Simulation summary

| Compound | System | Theory | Remark | Average metal–oxygen bond distance for surface O bonded to 2 cations [angstrom] | avg. Bader charge of surface O (CN = 2) [e] | Average metal–oxygen bond distance for surface O bonded to 3 cations [angstrom] | avg. Bader charge of surface O (CN = 3) [e] | Average metal–oxygen bond distance for surface O bonded to 4 cations [angstrom] | avg. Bader charge of surface O (CN = 4) [e] |
|---|---|---|---|---|---|---|---|---|---|
| freestanding ZrO$_{2}$ membrane with (001) faces and 12 cation layers, derived from the monoclinic P21/c polymorph | bare | r2SCAN+rVV10 | not checked against measurements | 2.04 | -1.28 | 2.06 | -1.29 | 2.25 | -1.38 |